Computed values

RPBE//rev-vdW-DF2 predicts that the reaction Ru(Me-amd)2(CO)2* → Ru(CH3NC(CH3)NCH2)(Me-amd)(CO)2* + H* on Ru(0001) precovered with 5.0 O per nm² (1.59 nm² cell, Me-amd: N,N'-dimethylacetamidinate) (remark: the reactant is unbound in this method, so this means little) has an activation barrier from the adsorbed reactant of 0.74 eV.

rev-vdW-DF2//r2SCAN+rVV10 predicts that the reaction S(g) → S(surface) on clean Al(110) surface after uptake of 4.4 S atoms/nm² (simulation cell with a 0.90 nm² cross-section parallel to the surface) (remark: r2SCAN+rVV10 missed its lab check; a rebuilt layer, which a real surface needn't reach) has a mean reaction energy (from zero up to this coverage) of -5.04 eV.

RPBE ΔSCF on r2SCAN+rVV10 geometries gives a surface Cu atom (bonded to 9 Cu, and to Ge of the adsorbate; level with the adsorbate-free surface's top heavy atom; one of 2 alike) beside reacted GeH4 (split into GeH3 (on Cu) and H (on Cu)) on clean Cu(111) surface (θ = 1.14 nm⁻²) (remark: its lab check passed, but had no case like this; other products may be lower) a core-level Cu 2p3/2 binding energy (from the Fermi level, calibrated to one measured line) of 932.72 eV and a core-level Cu 2p3/2 binding-energy shift (relative to the substrate's own line) of -0.09 eV.

rev-vdW-DF2 predicts that isolated Bi adatom on an unsupported 1T-ZrS2 monolayer (remark: not checked against measurements) has a binding energy of the free neutral atom to the sheet (positive if bound) of 1.07 eV.

RPBE//r2SCAN+rVV10 predicts that the reaction Ba* + 2 F* + Al(CH3)3(g) → Ba vacancy + BaF(CH3)(g) + AlF(CH3)2(g) at a top Ba atom (originally bonded to 7 F) on BaF2(111) (simulation cell with a 1.48 nm² cross-section parallel to the surface) (remark: r2SCAN+rVV10 missed its lab check on which materials etch) has an overall reaction energy per atom removed of 5.03 eV.

CCSD(T)//PBE0-D3(BJ) gives the gas-phase reaction HfEt4 → HfEt3 + Et (remark: not checked against measurements) a bond dissociation enthalpy at 298 K of 317.7 kJ/mol.

ωB97M-V//r2SCAN+rVV10 gives SiF4 adsorbed on α-cristobalite SiO2(101) with 2.4 –OSi(CH3)3 and 2.4 –OH per nm² (coverage 0.61 per nm², reacted: split into SiCH3F3 (with CH3 from the surface, unbound) and F (on Si), 1 Si-F bond opened) (remark: not checked against measurements; one of several forms of this termination; other products may be lower) a reactive adsorption energy from the gas (negative if exothermic) of -0.93 eV.

r²SCAN predicts that Cu on C's site in 3C-SiC in F-43m (remark: the spin is unsure) has a unpaired electrons (charge +3) of 0.0, a unpaired electrons (charge +2) of 1 and a local moment on the Cu atom (charge +2, in its PAW sphere) of 0.15 μB.

PBEsol with spin-orbit coupling predicts that a monolayer of NbOCl2 isostructural with NbOI2 (relaxed from an initially polar configuration at a biaxial strain of -4%) (remark: not checked against measurements; it has no polar well) has a valence band maximum relative to the vacuum above (at S) of -5.884 eV and a conduction band minimum relative to the vacuum above (at Γ) of -5.292 eV.

scalar-relativistic LDA predicts that the Si–Nb pair (neutral atoms, isolated) (lowest electronic state found, head-on collision, vs. center-of-mass energy) (remark: not checked against measurements) has a distance of closest approach (at 1 eV) of 1.689 Å, a distance of closest approach (at 3 eV) of 1.624 Å, a distance of closest approach (at 10 eV) of 1.471 Å, a distance of closest approach (at 30 eV) of 1.263 Å, a distance of closest approach (at 100 eV) of 1.008 Å and a distance of closest approach (at 300 eV) of 0.754 Å.

r2SCAN+rVV10 on rescaled r2SCAN geometries gives an interstitial O atom (O_i) in Ru2Al3 in I4/mmm (alternative low-energy configuration, O coordinated to 2 Al and 4 Ru, 1.54 Å from the closest Al site of the defect-free lattice) (remark: not checked against measurements) a relative energy (above r2SCAN's most stable site, which has O next to 3 Al and 1 Ru; without zero-point energy) of 0.08 eV.

r²SCAN gives an In atom (bonded to 5 O; 3.74 Å from the defect) at an O vacancy holding one H (charge -1; as H on metal; the missing O was bonded to 2 In and 1 Zn; nearest metals In at 1.8 Å, In at 1.8 Å, Zn at 2.0 Å, Ga at 3.0 Å and Ga at 3.4 Å) in amorphous phase of InGaZnO4 (3 K/ps quench) (remark: such values missed their lab check, which had only other elements; a learned potential made the glass; metals trap two of the electrons, and in HSE06 such forms are almost never as stable as charge +1) a quadrupole coupling C_Q of ¹¹⁵In of -74 MHz and a field-gradient asymmetry η of 0.19.

r2SCAN with HSE06 band edges gives an interstitial Ti atom (Ti_i) in monoclinic ZrO2 in P21/c (remark: a lower state may be missing; less sure for a partly filled d or f shell; an unsure finite-size correction; the host's gap may be too narrow) a transition level above valence band (+4/+3) of 2.50 eV and a transition level below conduction band (+4/+3) of 2.71 eV.

HSE06 on r2SCAN+rVV10 geometries predicts that a rutile cell of 24 TiO2 formula units with 2 Ti replaced with Ga and 1 O atom removed (lowest arrangement found, stress-free, space group Amm2) (remark: not checked against measurements) has a calculated band gap of 3.46 eV.

transition-state theory with Eckart tunneling on ωB97M-V//ωB97X-D3(BJ) gives the gas-phase ligand exchange Cu(acac)2 + SiH3N(CH3)2 → Cu(N(CH3)2)(acac) + SiH3OC(CH3)(CHC(CH3)(O)) (acac: acetylacetonate) (remark: not checked against measurements) a log10 of the rate constant in cm³ molecule⁻¹ s⁻¹ (100 °C, high-pressure limit) of -25.8, a log10 of the rate constant in cm³ molecule⁻¹ s⁻¹ (200 °C, high-pressure limit) of -23.7, a log10 of the rate constant in cm³ molecule⁻¹ s⁻¹ (300 °C, high-pressure limit) of -22.3 and a log10 of the rate constant in cm³ molecule⁻¹ s⁻¹ (400 °C, high-pressure limit) of -21.3.

DD-RSH-CAM gives interstitial Ru in AlSb in F-43m (remark: a lower state may be missing; this method missed its lab check) a highest stable charge of 1 e.